When a surface Hf atom (bonded to 6 O, and to N of the adsorbate; 1.9 Å below the adsorbate-free surface's top heavy atom) beside the adsorbed product of the step O-H* + SiH2(NEt2)2 → O-SiH2(NEt2)* + HNEt2 on hydroxylated monoclinic HfO2(-111), with 2.3 terminal OH, 2.3 bridging OH and 2.3 H2O per nm² (coverage 0.76 per nm²) is calculated with r2SCAN+rVV10 (remark: the product may have lower forms), the smallest bond length d(Hf–O) is 2.05 Å, the length of the longest hafnium–oxygen bond is 2.20 Å and the d(Hf–N_ads) is 2.78 Å.